Computed values

crystal & space group & case & theory & remark & result \\
\hline
beta-Si₃N₄ & - & pair made of a carbon dopant on a silicon site and a germanium dopant on a silicon site, M_tot = 1 μ_B at q = +1, M_tot = 0 μ_B at q = 0, metastable state at q = 0 & HISS & from an extrapolated curve; such values missed their lab check & relaxation energy (charge +1, from the geometry of charge 0) 1.69 eV \\
hexagonal La₂O₃ & P3̄m1 & chromium dopant on a lanthanum site, net magnetization 2 μB (q = +1), 3 μB (q = 0) & HSE & such values missed their lab check & relaxation energy (charge +1, from the geometry of charge 0) 1.63 eV; Huang Rhys factor (charge +1, from the geometry of charge 0) 40; effective phonon energy (charge +1, along the +1/0 configuration coordinate) 38 meV; relaxation energy (charge 0, from the geometry of charge +1) 1.66 eV; Huang Rhys factor (charge 0, from the geometry of charge +1) 45; effective phonon energy (charge 0, along the +1/0 configuration coordinate) 34 meV \\
HfO₂ & Pca2₁ & silicon dopant on a hafnium site, net magnetization 1 μB (q = +1), 0 μB (q = 0) & HISS & such values missed their lab check & relaxation energy (charge +1, from the geometry of charge 0) 1.82 eV; Huang Rhys factor (charge +1, from the geometry of charge 0) 52; effective phonon energy (charge +1, along the +1/0 configuration coordinate) 32 meV; relaxation energy (charge 0, from the geometry of charge +1) 1.86 eV; Huang Rhys factor (charge 0, from the geometry of charge +1) 59; effective phonon energy (charge 0, along the +1/0 configuration coordinate) 28 meV \\
zinc-blende GaAs & F-43m & Zn on Ga's site next to a vacancy of Ga, net spin 1 μB at charge -1 and 0 μB at charge -2 & r²SCAN & the same atoms are lower as another defect; the spin is unsure; the pair isn't bound at some charges; such values missed their lab check & relaxation energy (charge -2, from the geometry of charge -1) 0.23 eV \\
α-Al2O3 & R-3c & interstitial Ta, net spin 1 μB at charge +4 and 0 μB at charge +3 & r²SCAN & the same atoms are lower as another defect; an unsure charge correction; such values missed their lab check & relaxation energy (charge +4, from the geometry of charge +3) 1.36 eV; relaxation energy (charge +3, from the geometry of charge +4) 2.41 eV \\
rhombohedral LaAlO3 & R-3c & Sb on Al's site, net spin 0 μB at charge +2 and 1 μB at charge +1 & DD-r²SCAN & one charge is never the lowest (negative U); from an extrapolated curve; such values missed their lab check & relaxation energy (charge +1, from the geometry of charge +2) 1.75 eV; Huang Rhys factor (charge +1, from the geometry of charge +2) 26 \\
rutile SnO₂ & - & oxygen vacancy, net magnetization 0 μB (q = +2), 1 μB (q = +1) & HISS & such values missed their lab check & relaxation energy (charge +2, from the geometry of charge +1) 1.10 eV; Huang Rhys factor (charge +2, from the geometry of charge +1) 35; effective phonon energy (charge +2, along the +2/+1 configuration coordinate) 26 meV; effective phonon energy (charge +1, along the +2/+1 configuration coordinate) 25 meV; emission width at 0 K (hole capture at charge +1) 0.50 eV \\
cubic Sc2O3 & Ia-3 & vacancy of O, net spin 0 μB at charge +2 and 1 μB at charge +1 & HSE & such values missed their lab check & relaxation energy (charge +2, from the geometry of charge +1) 1.14 eV; Huang Rhys factor (charge +2, from the geometry of charge +1) 24; effective phonon energy (charge +2, along the +2/+1 configuration coordinate) 41 meV; relaxation energy (charge +1, from the geometry of charge +2) 1.14 eV; Huang Rhys factor (charge +1, from the geometry of charge +2) 23; effective phonon energy (charge +1, along the +2/+1 configuration coordinate) 43 meV \\